{"formula": "hexagonal CaNb4Pd2", "sg": "P63/mmc", "xc": "r2SCAN", "volume [Å3/atom]": 19.6}
{"formula": "YCrNbO7", "sg": "P-1", "case": "no spin", "xc": "r2SCAN+rVV10", "volume [Å3/atom]": 12.9}